Simulation summary

Formula & Space group & Case & Method & Remark & ΔE relative to the WZ phase [meV atom⁻¹] \\
\hline
AlN & P6₃/mmc & optimized from the NiAs prototype & DFT-r2SCAN & doubtful: it includes the strain energy of another functional's geometry & 326.1 \\
ZnO & P42/mnm & - & DFT (LDA) & - & 36.31 \\
zinc-blende GaN & F-43m & - & PBE+D3(BJ) & doubtful: it includes the strain energy of another functional's geometry & 4.85 \\
BeSe & P42/mnm & - & PBE+D3 & doubtful: it includes the strain energy of another functional's geometry & 74.17 \\
WC-type WN & - & - & MACE-MPA-0 (machine-learned potential) & - & -94.68 \\
rock-salt CdS & Fm-3m & - & MACE-MPA-0 (machine-learned potential) & doubtful: it includes the strain energy of another functional's geometry & 137.5 \\
B3 AlP & - & - & DFT (LDA) & doubtful: it includes the strain energy of another functional's geometry & -3.67 \\
rocksalt CdSe & - & NaCl-type starting structure & r2SCAN+D3(BJ) & - & 68.18 \\
BP & P6̄m2 & starting from the P6̄m2 structure & MACE-MPA-0 (machine-learned potential) & doubtful: it includes the strain energy of another functional's geometry & 400.1 \\
GaP & R3̄m & - & DFT-r2SCAN & - & 139.7 \\
6H-SiC & - & starting from the P63mc structure & PBE+D3(BJ) & doubtful: it includes the strain energy of another functional's geometry & -3.91 \\
wurtzite CdTe & - & input geometry: Cmc2_1, No. 36 & DFT-r2SCAN & - & 0.00 \\
rocksalt BN & - & - & DFT-r2SCAN & doubtful: it includes the strain energy of another functional's geometry & 1856 \\
rocksalt MgTe & - & - & WC & doubtful: it includes the strain energy of another functional's geometry & -7.65 \\
zincblende ZnTe & - & - & DFT-r2SCAN & - & -6.35 \\
4H-ZnS & - & initial space group P63mc, form 1 & optB88-vdW & - & -2.31 \\